Simulation summary

r2SCAN on HSE06 geometries predicts that Co on the Ga site in zinc-blende gallium(III) arsenide in F-43m (charge -1, spin 3/2, about Td symmetry, nucleus: As with 4 Ga at 2.45 to 2.46 Å, 6.18 Å from the atom with the most spin, mean of 12 alike) has a ⁷⁵As nuclear quadrupole coupling constant of -6.50 MHz and a N↑ − N↓ in the atom's Voronoi cell of 0.011 electrons.